Computed values

- IrBaGe(100) surface in P4/nmm, film thickness 8.4 Å: DFT-r2SCAN (remark: doubtful) D(E) averaged from about 0.2 eV below to about 0.2 eV above EF 0.430 states/eV per atom